Computed values

crystal, space group, case, theory, remark, calculated band gap [eV]
cubic NaLaOsH6, F-43m, -, DD-r2SCANH with spin-orbit coupling, -, 4.12
triclinic CaBi7Ti6O23(OH), P1, treated as non-magnetic, r²SCAN, -, 2.81
monoclinic CoNb3Se8, P2/m, -, r2SCAN+rVV10, -, 0.00
triclinic Cd15Be8RuO24, P1, -, r²SCAN, -, 0.15
triclinic Mg4Mn5Te3O18, P-1, -, r2SCAN+U, -, 1.89
rhombohedral GeAs2Se4, R-3m, start: r²SCAN, GW (G₀W₀@r2SCAN), -, 0.75
monoclinic Ag2HgSe2, C2/m, -, HSE, -, 1.15
monoclinic Er2WO6, P2/c, -, HSE, 4f levels left out, 4.84
MgCdTe2, P-4m2, -, DD-r2SCANH with spin-orbit coupling, -, 2.54
trigonal KPt2S3, P-3m1, -, HSE, -, 2.19
orthorhombic ThCu2Al5, Immm, -, r²SCAN, -, 0.00
Ti2Sn, P-62m, -, r2SCANh, -, 0.00
tetragonal PdTi2O6, P42/mnm, -, r2SCAN+U, -, 0.71
tetragonal Ag16MgBe7Ge8S32, I-4, -, r2SCANh, -, 2.62
rhombohedral BaSr2PbF8, R-3m, -, r²SCAN, -, 5.35
hexagonal AuAlS2, P63/mmc, -, HSE, -, 2.39
hexagonal Ra5V3O12F, P63/m, -, HSE, -, 5.62
TaNbS4, Pm, -, r2SCAN+rVV10, -, 0.20
monoclinic Pb2AsTe4, C2/m, -, r2SCAN+rVV10, -, 0.00
tetragonal ordered Mg0.4Cd0.6Se, I-4m2, -, r2SCAN+rVV10, -, 1.76
orthorhombic ytterbium dibromide, Pbca, -, DD-RSH-CAM with spin-orbit coupling, -, 6.37
monoclinic Mn2Al2Sb, C2/m, -, r²SCAN, -, 0.00
orthorhombic PaSbO5, Cmce, -, HSE, -, 2.68
trigonal Li2ReBr6, P-31m, -, HSE, -, 2.69